DFT results

Compound, Symmetry, Case, Method, Remark, Result
gas-phase reaction SbH2(NMe2) → SbH + HNMe2, -, -, CCSD(T)//PBE0-D3(BJ), not checked against measurements, 298 K reaction enthalpy 72.4 kJ/mol
the gas-phase dissociative electron attachment e⁻ + RuCl(NH2) → RuCl + NH2⁻, -, -, CCSD(T)//ωB97X-D3(BJ), not checked against measurements, thermochemical threshold at 0 K 2.47 eV
non-crystalline In–Ga–Zn oxide with [In]:[Ga]:[Zn] = 1:2:1, -, "Zn atom (neighbours O at 1.99, 2.02, 2.07, 2.10 and 2.21 Å; nearest metal Ga at 2.88 Å; 4.77 Å from the defect) at an O vacancy (charge +1; the missing O was bonded to 1 In, 1 Ga and 1 Zn; nearest metals Ga at 1.9 Å, Zn at 2.0 Å, In at 2.9 Å, Ga at 3.1 Å and Ga at 3.2 Å)", r2SCAN meta-GGA, a learned potential made the glass; this form is never the stable one in HSE06, atomic s spin population ρs in the PAW sphere 0.001 electrons; on-site p spin magnetisation within the PAW radius 0.002 electrons; on-site d spin population (PAW sphere) 0.002 electrons
orthorhombic MoN, "Pnma, #62", "vacancy-mediated migration of aluminum, Mo-site substitution plus Mo vacancy, b < c < a cell convention", HSE06 on r²SCAN geometries, "not checked against measurements; the perfect host can distort, which makes this less sure; a structure wasn't relaxed in its final electronic state; a hybrid on so coarse a k-mesh is unreliable in a metal; activation energies built on it missed their lab check", Em along [010] 2.79 eV
hydroxylated α-Al₂O₃(0001) surface with 15.3 bridging OH groups per nm², -, "band of the bend of CH bonded to two C and Hf (the 8th highest in wavenumber of 8 such; one mode per cell) at the reacting site after the step O-H* + Hf(MeCp)2Me(OMe) → O-Hf(MeCp)2(OMe)* + CH4, cell area 1.4 nm²", r²SCAN+rVV10, such values missed their lab check in r2SCAN+rVV10; the product may have lower forms, harmonic normal-mode frequency 784 cm^-1; harmonic frequency ω of the deuterated analog (D for H) 618 cm^-1
the aqueous reaction H2O + [Si(OH)(BH3)(SiH3)2]⁻ → [Si(OH)2(BH3)(SiH3)]⁻ + SiH4, -, "undissociated molecules at 1 mol/L in pure water, no explicit solvent", DLPNO-CCSD(T)/CBS//B3LYP-D4 plus ωB97M-V/SMD solvation, checked against only a few measurements, ΔG at 25 °C -95.8 kJ/mol
SiMe3(NEt2) adsorbed on bare TiN(100), -, "molecular adsorbate, areal density 0.86 nm⁻²", r²SCAN+rVV10, this method missed its lab check, binding energy to the surface (negative if bound) -0.98 eV
one Cu interstitial in carbon-doped oxide (SiCOH) with a methyl-to-Si ratio of 1/3, -, "0 charge state, average over supercells", DD-PBE0 on r²SCAN geometries, not checked against measurements; the glass is a bond-switching model, overall barrier to travel 10 Å from the most stable position 0.51 eV
rhombohedral GeTe, -, silicon in an interstitial position (Siᵢ), DD-RSH-CAM, this charge state isn't settled, "r_min(Si–Te), charge state q = +1 2.49 Å; r_min(Si–Te), charge state q = -1 2.45 Å; r_min(Si–Te), charge state q = -2 2.44 Å"
gas-phase dissociative ionization e⁻ + GeCl2(NMe3) → GeCl2 + NMe3⁺ + 2 e⁻, -, -, r²SCAN-D4//ωB97X-D3(BJ), not checked against measurements, thermochemical threshold at 0 K 8.64 eV
"Mo(CO)₆/wz-ZnO(10-10), hydroxylated (terminal OH: 3.0 nm⁻², bridging OH: 3.0 nm⁻², H₂O: 3.0 nm⁻²)", -, "molecular adsorbate, areal density 0.75 nm⁻²", r²SCAN+rVV10, -, surface deformation energy 0.01 eV; adsorbate distortion energy 0.02 eV; interaction energy of the deformed adsorbate and surface -0.60 eV; nonlocal vdW term of the adsorption energy -0.41 eV
the reaction CH2NCH2* → CH2NCH* + H* on Al/Co-terminated CoAl(110), -, -, RPBE//rev-vdW-DF2, -, activation energy from the adsorbed reactant 0.61 eV
hydroxylated m-HfO₂(-111) slab with 2.3 singly coordinated and 2.3 bridge-bonded OH groups per nm² of surface, -, "Ta atom (bonded to 5 N, and to O of the surface) of intact adsorbed Ta(NMe2)5, surface concentration Γ = 0.76 nm⁻²", HSE06 ΔSCF on r²SCAN+rVV10 geometries, "not checked against measurements; at best metastable, as a reacted form is lower; less sure for a transition metal in a compound", core-level Ta 4f7/2 binding-energy shift (relative to Ta bonded to 5 N in gaseous Ta(NMe2)5) -0.20 eV
α-cristobalite SiO₂(101) surface with 4.9 single silanol groups per nm², -, "band of the symmetric C-H stretch of CH2 bonded to two C (one mode per cell) at the reacting site after the step O-H* + Si(nPr)(OMe)3 → O-Si(nPr)(OMe)2* + MeOH, cell area 1.6 nm²", GGA-PBEsol, the product may have lower forms, d_avg of the bonds involved in the stretching mode 1.105 Å
gaseous IrO2(OH)2, -, name: dihydroxodioxoiridium, ωB97M-V//ωB97X-D3(BJ), "not checked against measurements; unsure, as CCSD(T) disagrees", ionization energy without geometry relaxation 9.86 eV; first adiabatic ionization energy 9.56 eV; EA_ad 2.99 eV
gas-phase reaction Ga(OtBu)3 → Ga(OtBu)2 + OtBu, -, -, a collision-limit estimate on CCSD(T)//PBE0-D3(BJ), not checked against measurements, common logarithm of an upper bound on the high-pressure-limit rate constant in s⁻¹ at 200 °C -23.2; common logarithm of an upper bound on the high-pressure-limit rate constant in s⁻¹ at 300 °C -15.4; common logarithm of an upper bound on the high-pressure-limit rate constant in s⁻¹ at 400 °C -10.0